crystal  symmetry  functional  atomic volume [Å^3/atom]
Al₂PAs  P3m1, No. 156  MACE-MPA-0 (machine-learned potential)  22.1